LAK gives Al2GaCu2 in P3m1, #156 a calculated band gap of 0.00 eV.